First-principles data

Task: estimate the hybrid DFT (HSE06) result for CuGaAl [F-43m, #216].
Answer: elastic constant C44 58.93 GPa, Poisson's ratio (Hill average) 0.283, longitudinal speed of sound in a polycrystal 5.271 km/s, transverse speed of sound in a polycrystal 2.899 km/s and elastic Debye temperature 382.6 K

Task: estimate the MACE-MPA-0 (machine-learned potential) result for LuCuO2 [R-3m, #166].
Answer: elastic constant C44 21.40 GPa and Poisson's ratio (Hill average) 0.352

Task: estimate the MACE-MPA-0 (machine-learned potential) result for Mg2Y3Lu [P4/mmm].
Answer: elastic constant C44 39.40 GPa, Poisson's ratio (Hill average) 0.269, longitudinal speed of sound in a polycrystal 3.660 km/s, transverse speed of sound in a polycrystal 2.058 km/s and elastic Debye temperature 222.2 K

Q: What does PET-MAD-S 1.6 (machine-learned potential) give for Hf2ZrTiN4 [P-6m2, #187]?
A: The elastic constant C44 is 150.1 GPa, the Poisson's ratio (Hill average) is 0.195, the longitudinal speed of sound in a polycrystal is 6.766 km/s, the transverse speed of sound in a polycrystal is 4.163 km/s and the elastic Debye temperature is 612.3 K.

Q: What does MACE-MPA-0 (machine-learned potential) give for NbMnRu2 [P4/mmm, #123]?
A: The elastic constant C44 is 119.7 GPa, the Poisson's ratio (Hill average) is 0.333, the longitudinal speed of sound in a polycrystal is 6.074 km/s, the transverse speed of sound in a polycrystal is 3.040 km/s and the elastic Debye temperature is 412.9 K.

Task: estimate the rVV10 result for Ti2SSe3 [P-3m1, #164].
Answer: elastic constant C44 13.03 GPa and Poisson's ratio (Hill average) 0.244

Q: What does SevenNet-0 (machine-learned potential) give for HfTi3C2N2 [P4/mmm]?
A: The elastic constant C44 is 115.8 GPa, the Poisson's ratio (Hill average) is 0.257, the longitudinal speed of sound in a polycrystal is 7.720 km/s, the transverse speed of sound in a polycrystal is 4.414 km/s and the elastic Debye temperature is 665.6 K.

Q: What does PET-OMat-S (machine-learned potential) give for Cd3ZnSe2Te2 [P3m1, #156]?
A: The elastic constant C44 is 14.23 GPa, the Poisson's ratio (Hill average) is 0.326, the longitudinal speed of sound in a polycrystal is 3.382 km/s, the transverse speed of sound in a polycrystal is 1.718 km/s and the elastic Debye temperature is 181.7 K.

Task: estimate the DFT (r2SCAN) result for PdIn2 [Fm-3m, #225].
Answer: elastic constant C44 28.47 GPa, Poisson's ratio (Hill average) 0.363, longitudinal speed of sound in a polycrystal 3.845 km/s, transverse speed of sound in a polycrystal 1.783 km/s and elastic Debye temperature 213.8 K

Q: What does MACE-MPA-0 (machine-learned potential) give for Ti2V3Mn [R-3m, #166]?
A: The elastic constant C44 is 64.07 GPa, the Poisson's ratio (Hill average) is 0.320, the longitudinal speed of sound in a polycrystal is 6.405 km/s, the transverse speed of sound in a polycrystal is 3.298 km/s and the elastic Debye temperature is 452.1 K.

Task: estimate the optB88-vdW result for NbIrSi [F-43m, #216].
Answer: elastic constant C44 94.71 GPa, Poisson's ratio (Hill average) 0.324, longitudinal speed of sound in a polycrystal 5.604 km/s, transverse speed of sound in a polycrystal 2.859 km/s and elastic Debye temperature 366.4 K

Q: What does DFT (PBEsol) give for InGa2As2Sb [P3m1, #156]?
A: The elastic constant C44 is 25.50 GPa, the Poisson's ratio (Hill average) is 0.273, the Vickers hardness (empirical estimate) is 4.470 GPa, the longitudinal speed of sound in a polycrystal is 4.151 km/s, the transverse speed of sound in a polycrystal is 2.321 km/s and the elastic Debye temperature is 258.1 K.

Task: estimate the PET-OMAD-S (machine-learned potential) result for In4AlSb5 [I-4m2, #119].
Answer: elastic constant C44 28.29 GPa, Poisson's ratio (Hill average) 0.291, Vickers hardness (empirical estimate) 3.165 GPa, longitudinal speed of sound in a polycrystal 3.618 km/s, transverse speed of sound in a polycrystal 1.963 km/s and elastic Debye temperature 202.4 K

Task: estimate the DFT (PBEsol) result for NbPt2Ag [P4/mmm].
Answer: elastic constant C44 65.54 GPa, Drude plasma energy (mean over directions) 4.526 eV, Drude plasma energy (in the basal plane) 4.137 eV, Drude plasma energy (along c) 5.218 eV, resistivity times mean free path, ρλ (mean over directions) 10.96 10⁻¹⁶ Ω m² and resistivity times mean free path, ρλ (in the basal plane) 13.58 10⁻¹⁶ Ω m²

Task: estimate the MACE-MPA-0 (machine-learned potential) result for Sc2SeS [P63/mmc, #194].
Answer: elastic constant C44 60.45 GPa, Poisson's ratio (Hill average) 0.252, longitudinal speed of sound in a polycrystal 5.835 km/s, transverse speed of sound in a polycrystal 3.361 km/s and elastic Debye temperature 414.7 K

Task: estimate the DFT (PBEsol) result for PdSnTe [F-43m, #216].
Answer: elastic constant C44 15.90 GPa, Drude plasma energy (mean over directions) 1.805 eV, resistivity times mean free path, ρλ (mean over directions) 69.53 10⁻¹⁶ Ω m², Poisson's ratio (Hill average) 0.383, longitudinal speed of sound in a polycrystal 3.722 km/s and transverse speed of sound in a polycrystal 1.620 km/s